Computed values

TlNiO<sub>3</sub> (001) surface in Pnma, no. 62, 5.2 Å thick film; r2SCAN; max. atomic spin moment m<sub>s</sub> 0.856 μ_B
CaAl2Te4, (100) film, about 12 Å thick (on the ordered crystal's own axes), with S for the outermost Te; PBEsol; E<sub>vac</sub> − E<sub>CBM</sub> 3.78 eV
Ti<sub>5</sub>Re<sub>3</sub> in Pmm2, no. 25; PBEsol; Debye temperature from elastic wave velocities 368.2 K
YMoN<sub>3</sub> in P2<sub>1</sub>/m, no. 11; LDA (remark: doubtful: it includes the strain energy of another functional's geometry); formation energy from the elements -1.43 eV atom⁻¹
Ba<sub>2</sub>V<sub>3</sub>O<sub>9</sub> in P2<sub>1</sub>, no. 4, selenium replacing oxygen (site 9 of 9), substituted fraction x = 1/18; HSE06; calculated largest energy gap near the Fermi level 2.859 eV; calculated energy gap between occupied and unoccupied states 2.859 eV; total spin magnetic moment of the cell 2 μ_B; max. atomic spin moment m<sub>s</sub> 0.782 μ_B
Y<sub>3</sub>ScAl<sub>2</sub>In<sub>2</sub>N<sub>8</sub> in P2/m, no. 10; PBEsol; atomic volume 12.1 A^3/atom
BaAs<sub>2</sub>O<sub>6</sub> in C2/c, no. 15, tin replacing arsenic (6-fold site), substituted fraction x = 1/8; HSE06 (remark: doubtful: it includes the strain energy of another functional's geometry); substitutional energy 1.70 eV
K<sub>2</sub>CuP in Cmcm, no. 63; vdW-DF3-opt1; calculated largest energy gap near the Fermi level 1.099 eV; calculated energy gap between occupied and unoccupied states 1.099 eV
MgCd<sub>2</sub>Se<sub>3</sub> in P3m1, no. 156; r2SCAN; atomic volume 28.0 A^3/atom
Cd<sub>6</sub>ZnS<sub>7</sub> in I-4m2, no. 119; HSE06; cell parameter a 4.106 Å; c-axis length 40.92 Å
VMo4 in C2/m, (001) surface, 10.7 Å film; WC; density of states within about 0.2 eV of the Fermi energy 0.768 states/eV per atom
ZnIn<sub>2</sub>S<sub>4</sub> in P-42m, no. 111; PET-OMat-S (machine-learned potential); B<sub>0</sub> 41 GPa
RuRh<sub>3</sub> in I4/mmm, no. 139, neutral rhodium-on-ruthenium antisite, 32 atoms/cell; MS0; density of states within about 0.4 eV of the Fermi energy 1.113 states/eV per atom
MgSnCoF<sub>6</sub> in P312, no. 149; r²SCAN+rVV10 (remark: doubtful: it includes the strain energy of another functional's geometry); formation energy from the elements -2.79 eV atom⁻¹
IrCo<sub>2</sub>Ni<sub>3</sub>Si<sub>6</sub> in Pmm2, no. 25; PBEsol; density of states within about 0.4 eV of the Fermi energy 0.373 states/eV per atom; electron spin polarization in an energy window around E<sub>F</sub> -14.76 %; max. atomic spin moment m<sub>s</sub> 0.383 μ_B
Heusler GdCu<sub>2</sub>In (110) surface, 7.0 Å thick film; HSE06; vacuum work function 3.52 eV
Ti<sub>3</sub>W<sub>4</sub> (010) surface in Fmm2, no. 42, 11.3 Å thick film; AM05 (remark: doubtful: it includes the strain energy of another functional's geometry); surface energy per unit area 2.95 J/m2
HfTi<sub>2</sub>V<sub>2</sub>N<sub>5</sub> in I4/mmm, no. 139; r2SCAN; cell parameter a 3.010 Å; c-axis length 21.39 Å; D<sub>calc</sub> 7.643 g/cc; mean distance to the closest neighbouring atom 2.058 Å; shortest interatomic distance 2.032 Å
Sr<sub>3</sub>WO<sub>6</sub> in R-3, no. 148, tantalum replacing tungsten (site 1 of 2), substituted fraction x = 1/4; r2SCAN; cell parameter a 9.878 Å; c-axis length 11.54 Å; ⟨d<sub>NN</sub>⟩ (dopant site, 6-fold coordination) 2.002 Å; ΔV<sub>atom</sub>/V<sub>atom</sub> 0.878 %
PtNb<sub>2</sub>Se<sub>6</sub> in C2/m, no. 12, atomically thin sheet, thickness of 2 layers; HSE06+D3(BJ) (remark: doubtful); vacuum work function 5.24 eV
MgAgSn in I4/mmm, no. 139, copper replacing silver, substituted fraction x = 1/10; r2SCAN; density of states within about 0.4 eV of the Fermi energy 0.347 states/eV per atom
IrGe<sub>2</sub> in C2/m, no. 12, neutral iridium-on-germanium antisite (5-fold site), supercell of 36 atoms, under germanium-rich conditions; PBEsol; E<sub>form</sub> 2.59 eV
NaSrCuF6 in P312, neutral Ar interstitial, 27-atom cell; PBEsol+DMFT; largest long-lived d-shell local moment in the paramagnetic state 1.803 μ_B; maximum short-time (τ = 0) d-shell moment 1.849 μ_B
BeCu<sub>2</sub>I<sub>4</sub> in I-42m, no. 121, platinum replacing copper, substituted fraction x = 1/10; SOGGA; total spin magnetic moment of the cell 0.998 μ_B; max. atomic spin moment m<sub>s</sub> 0.442 μ_B